Calculated properties

Within DFT-PBEsol, tetragonal FeYSi [P4/nmm] is found to have an ωln of 20.2 meV, a clean-limit London penetration depth of 76 nm, a coherence length ξ of the defect-free superconductor of 604 nm and a λ × mean-squared phonon energy of 249 meV².

hexagonal CrTiAs [P-62m] was studied in DFT-PBEsol, where its ωln equals 22.6 meV and its λ × mean-squared phonon energy equals 190 meV².